DFT results

Crystal & Symmetry & Functional & Calculated E_gap [eV] \\
\hline
HfSe₂S & Pnma & DFT-HSE06 & 1.1 \\
alpha-LiAlO2 & R-3m & evGW0 & 10.4 \\
Cs₂MnF₆ & Fm-3m & DFT-r2SCAN & 3.7 \\
BaSi₂O₅ & Cmc2₁ & DFT-PBE & 4.5 \\
WON & P21/c & DFT-HSE06 & 0.0 \\
KCoMo₂O₈ & P-3m1 & DFT-r2SCAN & 2.1 \\
RbNaCu₂O₄ & P2₁/m & DFT-HSE06 & 2.8 \\
Cs₂ZnHfS₄ & Fddd & DFT-PBE & 3.1 \\
CsKAuP & Ama2 & DFT-HSE06 & 1.7 \\
YbIG (Yb₃Fe₅O₁₂) & - & r2SCAN+U & 0.5 \\
CsRb₃Se₂ & Pmc2₁ & DFT-HSE06 & 2.8 \\
Ac₂NiCoO₆ & R-3 & DFT-HSE06 & 1.3 \\